compound & symmetry & functional & remark & formation energy referenced to the I4/mmm phases of Rb$_3$TlCl$_4$ and Cs$_3$TlCl$_4$ [meV/atom] \\
\hline
Cs2RbTlCl4 & I4/mmm & PET-OMat-S+D3(BJ) (machine-learned potential) & doubtful: the cell and its end members may not have kept one structure & 11.05 \\